First-principles data

## orthorhombic PaLaLiN3 [Cmcm]
HSE06 results
calculated band-gap energy: 2.12 eV

## tetragonal Ga8PtMg2 [P4/mmm]
r2SCAN results
Pt 5d orbital occupancy per atom: 8.9
occupied Pt 5d band center relative to the Fermi level: -4.45 eV
Ga 4s orbital occupancy per atom: 1.2
occupied Ga 4s band center relative to the Fermi level: -6.09 eV
Ga 4p orbital occupancy per atom: 2.2
occupied Ga 4p band center relative to the Fermi level: -4.04 eV

## orthorhombic copper(III) oxide (Cu2O3) [Fdd2]
r2SCAN results
bulk modulus B0: 118 GPa

## monoclinic Mg5AgS6 [C2/m]
r2SCAN results
R at λ = 450 nm: 12 %
R at λ = 550 nm: 11 %
R at λ = 633 nm: 14 %
R at λ = 650 nm: 15 %

## cubic IrRhTi2 [Fm-3m]
r2SCAN results
CIELAB lightness L*: 72
CIE a*: -2
CIELAB b*: -4
CIELAB chroma: 5

## orthorhombic GaZrH [Pnma]
r2SCAN results
R at λ = 450 nm: 50 %
R at λ = 550 nm: 51 %
R at λ = 633 nm: 52 %
R at λ = 650 nm: 52 %

## SrCoF4 [I41/a]
r2SCAN+U results
E above hull: 37 meV per atom
density: 4.30 g/cm³

## orthorhombic In2AgY2 [Amm2]
r2SCAN results
stiffness coefficient c11: 81.0 GPa
stiffness coefficient c12: 44.5 GPa
stiffness coefficient c13: 48.5 GPa
stiffness coefficient c22: 128 GPa
stiffness coefficient c23: 54.7 GPa
stiffness coefficient c33: 107 GPa

## orthorhombic Zn2Lu [Imma]
r2SCAN results
ρλ product along the least favorable axis: 17.8 ×10⁻¹⁶ Ω m²

## orthorhombic Sc2LaGe4 [Immm]
r2SCAN results
interband ε2 averaged over 800–2500 nm: 33

## orthorhombic GdTeBr [Pmmn]
r2SCAN+rVV10 results
electron effective mass along b: 2.2 m0
electron effective mass along [100]: 2.9 m0
electron effective mass along the c axis: 5.3 m0

## hexagonal Cu3Pd9B5 [P-62m]
r2SCAN results
closest Pd–B contact distance: 2.19 Å
closest Pd–Cu contact distance: 2.51 Å